Q: What does hybrid DFT (HSE06) give for a vacant strontium site in tetragonal strontium titanium trioxide (space group I4/mcm) (charge -1, spin 1/2, about C1 symmetry, nucleus: Sr with 12 O at 2.62 to 2.87 Å, 2.72 Å from the atom with the most spin) (remark: this charge is never the stable one; some of the distortion may be the host's own; the isotropic part lacks core polarization)?
A: The principal ⁸⁷Sr hyperfine value (smallest in size) is 1.81 MHz, the principal ⁸⁷Sr hyperfine value (middle in size) is 1.85 MHz and the principal ⁸⁷Sr hyperfine value (largest in size) is 1.85 MHz.